Formula & Symmetry & Functional & Formation energy [eV per atom] \\
\hline
CoScO3 & Pnma & r2SCAN & -2.6 \\
TaRu & P2/m & r2SCAN & -0.4 \\
full-Heusler Ir2MnAl & - & r2SCAN & -0.7 \\
ScMoO4 & Pbcn & r²SCAN+U & -2.8 \\